Task: estimate the r²SCAN result for Mg3SeS2 in Immm, orthorhombic.
Answer: number of 4p electrons per selenium atom in filled states 5.4, band center ε_4p − E_VBM of occupied Se states -1.99 eV, number of 3p electrons per sulfur atom in filled states 5.5 and band center ε_3p − E_VBM of occupied S states -2.33 eV

Q: What does r²SCAN give for KCd4V3O12 in Cc?
A: The number of 3p electrons per potassium atom in filled states is 6.0, the band center ε_3p − E_VBM of occupied K states is -11.49 eV, the number of 4d electrons per cadmium atom in filled states is 9.9, the band center ε_4d − E_VBM of occupied Cd states is -6.32 eV, the number of 3d electrons per vanadium atom in filled states is 2.9 and the band center ε_3d − E_VBM of occupied V states is -3.11 eV.